| formula | symmetry | theory | result |
|---|---|---|---|
| GaBN$_2$ | No. 187 | G0W0+BSE | n(589 nm) with excitonic effects 2.274 |
| Sr$_2$PdAg | No. 123 | DFT-r2SCAN | unit-cell parameter a 3.803 Å; c lattice constant 7.642 Å; density 5.851 g/cm³; mean distance to the closest neighbouring atom 3.267 Å |
| Ni$_2$Pd$_4$Cu$_3$Al$_3$ | No. 156 | DFT-r2SCAN | V/N 13.0 Å³/atom |
| LaSH | P-6m2 | DFT-HSE06 | theoretical band gap 2.86 eV |